First-principles data

bixbyite In<sub>2</sub>O<sub>3</sub> (Ia-3, #206), gallium–aluminum complex (Ga<sub>In</sub>–Al<sub>In</sub>), charge +1, spin 1/2, on the In site with 6 O at a mean 2.18 Å and the In site with 6 O at a mean 2.19 Å, about C1 symmetry, nucleus: In with 6 O at 2.12 to 2.35 Å, 2.35 Å from the atom with the most spin | PBEsol on HSE06 geometries | quadrupole coupling eQVzz/h of ¹¹⁵In: 158 MHz | net spin on the atom (in its Voronoi cell): -0.004 electrons